First-principles data

Q: What does DFT (r2SCAN) give for the (0001) surface of SrLaGa4 (P6/mmm) (ending in 2 Ga over La and, on the other side, ending in Sr over 2 Ga)?
A: The averaged surface energy E_surf is 1.07 J m-2 and the mean direction-averaged surface stress (tensile positive) is -0.5 N/m.

Q: What does hybrid DFT (HSE06) give for a vacancy of N next to interstitial H in beta-Si3N4 (P63/m) (remark: the host may rearrange around v_N–H_i(0))?
A: The ε(+2/0) − E_v is 1.64 eV, the E_c − ε(+2/0) is 4.13 eV, the ε(0/−2) − E_v is 4.14 eV and the E_c − ε(0/−2) is 1.64 eV.

Task: estimate the r2SCAN+rVV10 with HSE06 band edges result for a Te vacancy defect in CaCuSe2TeY (Cmcm) (remark: further charges may be stable).
Answer: ε(+2/0) − E_v 0.41 eV and E_c − ε(+2/0) 1.05 eV

Q: What does r2SCAN+rVV10 with HSE06 band edges give for a Bi vacancy defect in Bi2Mg2Sr (P-3m1) (in the growth that favours it most)?
A: The energy of formation for net charge +3 with the electron chemical potential at the VBM is 2.02 eV, the energy of formation for net charge +2 with the electron chemical potential at the VBM is 1.29 eV, the energy of formation for net charge +1 with the electron chemical potential at the VBM is 1.19 eV, the energy of formation for net charge 0 with the electron chemical potential at the VBM is 2.13 eV and the energy of formation for net charge -1 with the electron chemical potential at the VBM is 3.52 eV.